Calculations on Ca2Ru4Ge2AsP in No. 38 with LDA yield a volume of 16.8 Å³/atom. With r2SCAN, we obtain for SiGe in No. 186 ((10-10) biaxial strain, ε = -0.5%) a volume of 21.1 Å³/atom.